Calculated properties

[r²SCAN+U] CuLu3O6 in P-1, triclinic: formation energy per atom = -3.10 eV/atom
[r2SCAN] W2Ta2TiN3 in I4/mmm, tetragonal: formation energy per atom = -1.07 eV/atom
[r2SCAN] AgLiK2TeSe in P4/nmm, tetragonal: formation energy per atom = -1.07 eV/atom
[r2SCAN] monoclinic LiVO3 in C2/c: formation energy per atom = -2.54 eV/atom
[r²SCAN+rVV10] Ca2Sc6S9 in P-31m: formation energy per atom = -2.27 eV/atom
[r²SCAN+rVV10] BiPbK in Pnma, orthorhombic: formation energy per atom = -0.30 eV/atom
[r²SCAN+rVV10] Nb2Ti in P-3m1, trigonal: formation energy per atom = 0.03 eV/atom
[r2SCAN] Sc2CdO4 in Cmcm, orthorhombic: formation energy per atom = -3.06 eV/atom
[r²SCAN+rVV10] IrSr2 in Fm-3m, cubic: formation energy per atom = -0.07 eV/atom
[r2SCAN] Si2O3Br2 in R3: formation energy per atom = -2.24 eV/atom
[r²SCAN+rVV10] InSb3O6 in I-42m, tetragonal: formation energy per atom = -1.52 eV/atom
[r²SCAN+rVV10] TiKAs in P4/nmm, tetragonal: formation energy per atom = -0.70 eV/atom
[r²SCAN+rVV10] Cd3MgTe4 in P-43m, cubic: formation energy per atom = -0.65 eV/atom
[r2SCAN] Ag8Ba in P4/mbm, tetragonal: formation energy per atom = -0.05 eV/atom
[r²SCANh] ScAuS2 in Pnma, orthorhombic: formation energy per atom = -1.39 eV/atom
[r2SCAN] B4AsP3 in I-42m, tetragonal: formation energy per atom = -0.38 eV/atom
[r2SCAN] BiSnPt2 in P-6m2, hexagonal: formation energy per atom = -0.42 eV/atom
[r2SCAN] Ti9CrLi2N12 in Cmmm, orthorhombic: formation energy per atom = -1.71 eV/atom
[r2SCAN] PdTl in P63/mmc: formation energy per atom = -0.21 eV/atom
[r2SCAN] Cd3Mg2Sr in P6/mmm, hexagonal: formation energy per atom = -0.24 eV/atom
[r²SCAN+rVV10] Sn19Cu7Ba4 in I-43m, cubic: formation energy per atom = -0.20 eV/atom
[PBEsol] Zn2CuNi2La in Cmmm, orthorhombic: formation energy per atom = -0.31 eV/atom
[r²SCAN+rVV10] BiSr2K in Cmcm, orthorhombic: formation energy per atom = -0.56 eV/atom
[r2SCAN] Sc4Ca3Li2O8 in P-3m1, trigonal: formation energy per atom = -2.92 eV/atom
[r2SCAN] D03 NiFe3: formation energy per atom = -0.04 eV/atom
[r²SCAN+rVV10] Cu4Pd4Ba5 in Immm, orthorhombic: formation energy per atom = -0.31 eV/atom
[HSE06+D3] 2H-tin disulfide in P-3m1, trigonal: formation energy per atom = -0.52 eV/atom; vs measured: formation enthalpy -0.53 eV/atom (berndtite)
[r²SCAN+rVV10] TmTl3F6 in P2_1/c, monoclinic: formation energy per atom = -2.93 eV/atom
[r²SCAN+U] SrCu2Ge2O7 in Pnma: formation energy per atom = -1.83 eV/atom
[r²SCAN+U] V2Hf2O9 in Cmce, orthorhombic: formation energy per atom = -3.05 eV/atom
[HSEsol] AuPt2Zr2YSb4 in Cc, monoclinic: formation energy per atom = -0.97 eV/atom
[r2SCAN] BeZnGe2N4 in I-4, tetragonal: formation energy per atom = -0.51 eV/atom